Formula; Case; Theory; Nearest-neighbor Nb-F distance (charge state 0) [Å]; off-centre displacement of the Nb atom at charge 0 [Å]; Nearest-neighbor Nb-F distance (charge state -1) [Å]; off-centre displacement of the Nb atom at charge -1 [Å]
fluorite calcium difluoride; niobium substituting for calcium; r²SCAN; 2.32; 0.00; 2.42; 0.09